{"compound": "amorphous SiO2 with 4.1 OH/nm²", "system": "reaction O-H* + Ru(PhEt)(Et-chd) → O-Ru(PhEt)(Et-chd·H)* (Ru(PhEt)(Et-chd) = (1-ethyl-1,4-cyclohexadiene)(ethylbenzene)ruthenium) at a full inhibitor layer of (dimethylamino)trimethylsilane (bound by SiMe3(NMe2) + H* → SiC3H9* + C2H7N; 2.8 per nm²), 1.45 nm² slab cell, gas phase at 10 Pa", "method": "transition-state theory on r²SCAN+rVV10", "remark": "not checked against measurements; a higher saddle may lie on the way; a spectator ligand has slipped on or left its metal; an unconfirmed saddle; crowded by its periodic images; one patch of a glass that a learned potential made; the slab has a lower form; with estimated vibrations", "activation energy for reaction out of the adsorbed state from the Arrhenius equation at 250 °C [eV]": 3.64, "log10 of the pre-exponential factor for the reaction from the adsorbed state in s⁻¹ at 250 °C": 13.0, "base-10 logarithm of the unimolecular rate constant from the adsorbed state in s⁻¹ at 250 °C": -22.1, "log10(forward TOF / s⁻¹) at 250 °C, without the back reaction": -32.1}